[DFT (LDA)] SrPbO₂ in Pmc2₁, No. 26 (remark: doubtful: it includes the strain energy of another functional's geometry): ΔH_mix relative to PbO (Pbcm) and SrO (Pbcm) = 10.75 meV atom⁻¹